formula  functional  result
MoO(NH<sub>3</sub>)Cl(ad) → MoO(NH<sub>3</sub>)(ad) + Cl(ad) on β-Mo<sub>2</sub>N(001) (Mo/N-terminated)  rev-vdW-DF2  Mo-Cl separation at the saddle point for the dissociating bond 3.36 Å; imaginary frequency of the transition state (magnitude, rigid slab) 72 cm^-1; q<sub>ads</sub>(TS), net Bader charge -0.73 e; ΔZPE‡ (forward) -0.03 eV
the reaction Mo((CH3)3CN)2Cl2* + Zn* → Mo((CH3)3CN)2Cl* + ZnCl* on Mo(110)  rev-vdW-DF2  Mo-Cl separation at the saddle point for the dissociating bond 3.91 Å; chlorine-zinc distance in the activated complex (bond being formed) 2.76 Å; imaginary frequency of the transition state (magnitude, rigid slab) 75 cm^-1; q<sub>ads</sub>(TS), net Bader charge -1.81 e; ΔZPE‡ (forward) -0.02 eV